Calculated properties

Calculations on Li2CaMg3Au6 (space group Cmmm) with MACE-MPA-0 (machine-learned potential) yield a S-wave velocity of the polycrystalline material of 1.319 km s⁻¹ and a Debye temperature derived from elastic moduli of 166.8 K.
Calculations on Lu2TaBiO8 (space group C2, No. 5) with r²SCAN yield a softest optical mode frequency at q = 0 (negative if unstable) of 84.31 cm^-1, an ε_∞ (isotropic average) of 5.046 and a static refractive index n(0) averaged over directions of 2.246.
Calculations on InRh2NiC (space group P4/mmm, No. 123) with PBEsol (remark: without LO-TO splitting) yield a highest phonon wavenumber at q = 0 (without LO–TO splitting) of 463 cm^-1.
Calculations on ZnCdSn2P3As (space group P1, No. 1) (ε_biax = -1% in the (001) plane) with r²SCAN yield a volume of 24.4 Å^3/atom.
With PBEsol+DMFT, we obtain for Rh2CuAl3 (space group P4/mmm, No. 123) a maximum long-time d-shell magnetic moment in the paramagnetic phase of 0.044 μ_B, a maximum instantaneous local moment of a d shell of 1.106 μ_B and a quasiparticle mass renormalization of 1.054.
Calculations on Pd2AlGa (space group P4/mmm, No. 123) with r²SCAN yield a formation energy per atom of -0.72 eV per atom.
With PET-MAD-S 1.6+D3(BJ) (machine-learned potential), we obtain for Sr3Ga2O6 (space group I4/mmm, No. 139) (remark: without LO-TO splitting) a highest phonon wavenumber at q = 0 (without LO–TO splitting) of 655 cm^-1.
With HSE06, we obtain for Y6WO12 (space group R-3) (+2.4% uniaxial strain along [0001], other dimensions held) a calculated band gap E_g of 4.76 eV.
Calculations on PtAg3 (space group Pm-3m, No. 221) with HSE06 yield a DOS near E_F (about ±0.4 eV) of 0.222 states/eV per atom.
Calculations on MnCo3Ga4 (space group P4/mmm, No. 123) (+3% strain along the [001] axis, no transverse cell relaxation) with PET-OMat-S (machine-learned potential) (remark: doubtful: it relaxed to a cell whose proportions differ from the given one's by over 8%) yield an elastic strain energy of 5.640 meV per atom and a uniaxial stress (+ tensile, − compressive) of 4.753 GPa.
With M06-HF, we obtain for chalcopyrite zinc tin phosphide (space group I-42d, No. 122) (at 2 GPa) a calculated band gap E_g of 5.80 eV. Experiment gives ZnSnP2 (chalcopyrite, I-42d) a band gap of 1.45 eV (300 K, direct, undoped).
Calculations on KNa2Au3SbP (space group R3m, No. 160) (ε_biax = +0.8% in the (0001) plane) with PBEsol yield an elastic strain energy of 0.531 meV per atom and a ⟨σ_∥⟩ (tension positive) of 0.441 GPa.